Computed values

Calculations on Ge$_{2}$N$_{3}$Na [Cmc2$_{1}$, #36] with r2SCAN+rVV10 with independent particles and HSE06's gap, where absorption reaches 1 per μm (remark: by direct transitions alone, 0.18 eV above the indirect gap) yield an optical absorption edge taken at α = 1 μm⁻¹ of 4.25 eV.